First-principles data

Formula  Space group  Theory  Result
K2TiTe2S  C2/c, no. 15  r2SCAN+rVV10  magnitude of the S quadrupole coupling constant 3.04 MHz; highest zero-field quadrupole resonance frequency of the S nuclei 1.62 MHz
Ba2MnThSe5  Cmc2_1, no. 36  r2SCAN+rVV10  magnitude of the Th quadrupole coupling constant 1308 MHz; highest zero-field quadrupole resonance frequency of the Th nuclei 361 MHz
Ba3AcInS6  R-3c, no. 167  r2SCAN+rVV10  magnitude of the In quadrupole coupling constant 32.1 MHz; highest zero-field quadrupole resonance frequency of the In nuclei 5.35 MHz; Vzz(Ac) -35.8 ×10²¹ V/m²; ηQ(Ac) 0.00; Vzz(S) 5.76 ×10²¹ V/m²; ηQ(S) 0.29
LaZn2Sn2  I4/mmm, no. 139  r²SCAN  magnitude of the Zn quadrupole coupling constant 4.68 MHz; highest zero-field quadrupole resonance frequency of the Zn nuclei 1.40 MHz; Vzz(Sn) 13.2 ×10²¹ V/m²; ηQ(Sn) 0.00
GaMo4Se4S4  F-43m, no. 216  r²SCAN  magnitude of the S quadrupole coupling constant 8.11 MHz; highest zero-field quadrupole resonance frequency of the S nuclei 4.09 MHz
La5CoIn  P4/mmm, no. 123  r²SCAN  magnitude of the In quadrupole coupling constant 15.7 MHz; highest zero-field quadrupole resonance frequency of the In nuclei 2.62 MHz
Ca2Ga3Al2  C2/m, no. 12  r²SCAN  magnitude of the Al quadrupole coupling constant 7.55 MHz; highest zero-field quadrupole resonance frequency of the Al nuclei 2.17 MHz
LiCoGe  P4/nmm, no. 129  r²SCAN  magnitude of the Co quadrupole coupling constant 6.91 MHz; highest zero-field quadrupole resonance frequency of the Co nuclei 1.48 MHz; Vzz(Ge) 0.37 ×10²¹ V/m²; ηQ(Ge) 0.00; magnitude of the Ge quadrupole coupling constant 1.75 MHz; highest zero-field quadrupole resonance frequency of the Ge nuclei 0.292 MHz
C16H14OS  Pc, no. 7  r2SCAN+rVV10  magnitude of the S quadrupole coupling constant 29.4 MHz; highest zero-field quadrupole resonance frequency of the S nuclei 16.2 MHz
RbCeAlS4  P2_1/m, no. 11  r2SCAN+rVV10  magnitude of the Al quadrupole coupling constant 4.49 MHz; highest zero-field quadrupole resonance frequency of the Al nuclei 1.25 MHz
NaLa(SeO3)2  P21/c  r²SCAN  magnitude of the La quadrupole coupling constant 38.2 MHz; highest zero-field quadrupole resonance frequency of the La nuclei 8.05 MHz
Ca2Pt4Si3Sb  P-4m2, no. 115  r²SCAN  magnitude of the Sb quadrupole coupling constant 232 MHz; highest zero-field quadrupole resonance frequency of the Sb nuclei 69.6 MHz
Ba2RuAgN  P4/mmm, no. 123  r2SCAN+rVV10  magnitude of the Ru quadrupole coupling constant 254 MHz; highest zero-field quadrupole resonance frequency of the Ru nuclei 76.3 MHz; Vzz(N) -5.86 ×10²¹ V/m²; ηQ(N) 0.00; magnitude of the N quadrupole coupling constant 2.90 MHz; highest zero-field quadrupole resonance frequency of the N nuclei 2.17 MHz
Rb3NaMn2Br9  P-3m1  r2SCAN+U+rVV10  magnitude of the Mn quadrupole coupling constant 4.48 MHz; highest zero-field quadrupole resonance frequency of the Mn nuclei 1.34 MHz
EuBi2O4Cl  P4/mmm, no. 123  r²SCAN  magnitude of the O quadrupole coupling constant 4.10 MHz; highest zero-field quadrupole resonance frequency of the O nuclei 1.10 MHz; Vzz(Cl) 0.144 ×10²¹ V/m²; ηQ(Cl) 0.01; magnitude of the Cl quadrupole coupling constant 0.284 MHz; highest zero-field quadrupole resonance frequency of the Cl nuclei 0.142 MHz
Sc2Ti2N3  C2/m, no. 12  r²SCAN  magnitude of the Ti quadrupole coupling constant 26.7 MHz; highest zero-field quadrupole resonance frequency of the Ti nuclei 5.62 MHz
ScGaSi  C2/m, no. 12  r²SCAN  magnitude of the Ga quadrupole coupling constant 16.7 MHz; highest zero-field quadrupole resonance frequency of the Ga nuclei 8.36 MHz; Vzz(Si) 2.99 ×10²¹ V/m²; ηQ(Si) 0.05
Ca5Mg2Zn  Pbam, no. 55  r²SCAN  magnitude of the Zn quadrupole coupling constant 9.16 MHz; highest zero-field quadrupole resonance frequency of the Zn nuclei 2.75 MHz
LaPd2Sn  Pnma, no. 62  r²SCAN  magnitude of the Pd quadrupole coupling constant 145 MHz; highest zero-field quadrupole resonance frequency of the Pd nuclei 38.9 MHz; Vzz(Sn) 10.8 ×10²¹ V/m²; ηQ(Sn) 0.46
Hf4AlAs  I422  r²SCAN  magnitude of the Al quadrupole coupling constant 16.4 MHz; highest zero-field quadrupole resonance frequency of the Al nuclei 4.93 MHz; Vzz(As) 5.25 ×10²¹ V/m²; ηQ(As) 0.00; magnitude of the As quadrupole coupling constant 39.4 MHz; highest zero-field quadrupole resonance frequency of the As nuclei 19.7 MHz
HfVCl6  P-31c, no. 163  r2SCAN+U+rVV10  magnitude of the V quadrupole coupling constant 0.325 MHz; highest zero-field quadrupole resonance frequency of the V nuclei 0.070 MHz; Vzz(Cl) -6.73 ×10²¹ V/m²; ηQ(Cl) 0.35; magnitude of the Cl quadrupole coupling constant 13.3 MHz; highest zero-field quadrupole resonance frequency of the Cl nuclei 6.79 MHz
Mg8RuZn2  C2/m  r²SCAN  magnitude of the Zn quadrupole coupling constant 9.16 MHz; highest zero-field quadrupole resonance frequency of the Zn nuclei 2.64 MHz
BaMgMnF7  P2_1/c, no. 14  r2SCAN+U  magnitude of the Mg quadrupole coupling constant 4.55 MHz; highest zero-field quadrupole resonance frequency of the Mg nuclei 1.28 MHz; Vzz(Mn) 8.19 ×10²¹ V/m²; ηQ(Mn) 0.74; magnitude of the Mn quadrupole coupling constant 65.3 MHz; highest zero-field quadrupole resonance frequency of the Mn nuclei 18.1 MHz
Rb2LiSrCl5  Cmc2_1, no. 36  r2SCAN+rVV10  magnitude of the Sr quadrupole coupling constant 27.7 MHz; highest zero-field quadrupole resonance frequency of the Sr nuclei 4.43 MHz
LiBiAs2O7  C2, no. 5  r²SCAN  magnitude of the Bi quadrupole coupling constant 142 MHz; highest zero-field quadrupole resonance frequency of the Bi nuclei 23.5 MHz; Vzz(As) 15.4 ×10²¹ V/m²; ηQ(As) 0.19; magnitude of the As quadrupole coupling constant 116 MHz; highest zero-field quadrupole resonance frequency of the As nuclei 58.2 MHz
MnCoSb  P4/nmm  r²SCAN  magnitude of the Co quadrupole coupling constant 27.1 MHz; highest zero-field quadrupole resonance frequency of the Co nuclei 5.80 MHz; Vzz(Sb) -7.75 ×10²¹ V/m²; ηQ(Sb) 0.00; magnitude of the Sb quadrupole coupling constant 102 MHz; highest zero-field quadrupole resonance frequency of the Sb nuclei 30.5 MHz
BaIn(BO3)F2  P6_3/m, no. 176  r²SCAN  magnitude of the In quadrupole coupling constant 95.5 MHz; highest zero-field quadrupole resonance frequency of the In nuclei 15.9 MHz; Vzz(B) 2.70 ×10²¹ V/m²; ηQ(B) 0.00; magnitude of the B quadrupole coupling constant 2.65 MHz; highest zero-field quadrupole resonance frequency of the B nuclei 1.32 MHz
Ca3GeBr8  R-3m, no. 166  r2SCAN+rVV10  magnitude of the Ge quadrupole coupling constant 2.69 MHz; highest zero-field quadrupole resonance frequency of the Ge nuclei 0.448 MHz
La2PdAl7  P-4m2, no. 115  r²SCAN  magnitude of the Pd quadrupole coupling constant 49.7 MHz; highest zero-field quadrupole resonance frequency of the Pd nuclei 14.9 MHz
Ni8Ge2Sb  C2/m, no. 12  r²SCAN  magnitude of the Sb quadrupole coupling constant 127 MHz; highest zero-field quadrupole resonance frequency of the Sb nuclei 38.2 MHz
C13H12ClNO  P2_1, no. 4  r2SCAN+rVV10  magnitude of the N quadrupole coupling constant 1.53 MHz; highest zero-field quadrupole resonance frequency of the N nuclei 1.52 MHz; Vzz(Cl) 3.39 ×10²¹ V/m²; ηQ(Cl) 0.66; magnitude of the Cl quadrupole coupling constant 6.69 MHz; highest zero-field quadrupole resonance frequency of the Cl nuclei 3.58 MHz
HfRh5Zn2  I4/mmm  r²SCAN  magnitude of the Zn quadrupole coupling constant 1.98 MHz; highest zero-field quadrupole resonance frequency of the Zn nuclei 0.593 MHz